Simulation summary

Compound & Symmetry & System & Functional & Plasma energy of the free electrons [eV] \\
\hline
Sr3Pt & I4/mcm & wavelength: 633, thickness: 10 & PBE, from the optical spectrum & 2.76 \\
CaPdCd intermetallic & P-62m, No. 189 & wavelength: 633, thickness: 10 & r2SCAN, from the optical spectrum & 4.62 \\